Simulation summary

one La atom dissolved in the fluorosilicate dielectric (SiOF) with 7% F, lowest-energy site per supercell, averaged over supercells; r2SCAN+rVV10 on r2SCAN geometries (remark: not checked against measurements; the glass is a bond-switching model); transition level (3+/+) above Ev: 2.35 eV; donor level (+/0) above Ev: 5.11 eV
β-Si3N4 (space group P6_3/m), Ta on the Si site, total magnetic moment 0 μB for q = +1 and 1 μB for q = 0; HSE; donor level (+/0) above Ev: 3.07 eV; donor level (+/0) below Ec: 2.69 eV
alpha-Al2O3, interstitial Rh atom, total magnetic moment 1 μB for q = +2 and 2 μB for q = +1; HSE; double donor level (2+/+) above Ev: 3.95 eV; double donor level (2+/+) below Ec: 4.17 eV
ZnO, Mn on the Zn site, total magnetic moment 3 μB for q = +2 and 4 μB for q = +1; HSE; double donor level (2+/+) above Ev: 0.18 eV; double donor level (2+/+) below Ec: 2.36 eV
an adatom of Sn on free-standing monolayer 1T-SnSe2; r2SCAN+rVV10 (remark: depends on the cell's size; a carrier spreads over the cell; such values missed their lab check); double donor level (2+/+) above Ev: 0.16 eV; double donor level (2+/+) below Ec: 0.95 eV; position of the +2/+1 defect transition level relative to E_vac: -6.18 eV; donor level (+/0) above Ev: 0.65 eV; donor level (+/0) below Ec: 0.45 eV; position of the +1/0 defect transition level relative to E_vac: -5.69 eV
sinoite (Si2N2O), Si monovacancy, spin-polarized, total moment 1 μB at charge state -1 and 0 μB at charge state -2, not the lowest-energy structure but a metastable one at charge state -1; HISS (remark: one charge is never the lowest (negative U); this method missed its lab check); double acceptor level (−/2−) above Ev: 2.81 eV; double acceptor level (−/2−) below Ec: 4.62 eV
In3AlAs4 (space group P-43m), interstitial Si atom, ordered alloy; DD-RSH-CAM (remark: a lower state may be missing; spin-orbit coupling matters here, and is left out; this method missed its lab check); transition level (2+/0) above Ev: 1.12 eV; transition level (2+/0) below Ec: 0.04 eV
YAl3N4 (space group Cm), W on the Al site, chemically ordered alloy, 2a site, 4 N neighbors, mean bond length 1.96 Å; HSE (remark: not converged with the cell's size; spin-orbit coupling matters here, and is left out; less sure for a partly filled d or f shell; a charge may not be stable; the host's gap may be too narrow); donor level (+/0) above Ev: 2.81 eV; donor level (+/0) below Ec: 0.93 eV